GaN, complex formed by an indium atom occupying a gallium lattice site and a scandium atom occupying a gallium lattice site, charge 0 by DFT-r2SCAN (remark: such values missed their lab check) => N 1s E$_B$(defective) − E$_B$(pristine) in the initial-state picture for an atom 1.3 Å from the defect centre -0.46 eV, N 1s E$_B$(defective) − E$_B$(pristine) in the initial-state picture for an atom 2.2 Å from the defect centre -0.39 eV, initial-state N 1s core-level binding-energy shift relative to the perfect crystal, averaged over 2 atoms 2.7 Å from the defect center -0.12 eV, initial-state N 1s core-level binding-energy shift relative to the perfect crystal, averaged over 2 atoms 3.2 Å from the defect center -0.47 eV, N 1s E$_B$(defective) − E$_B$(pristine) in the initial-state picture for an atom 3.6 Å from the defect centre -0.11 eV, N 1s E$_B$(defective) − E$_B$(pristine) in the initial-state picture for an atom 4.5 Å from the defect centre 0.16 eV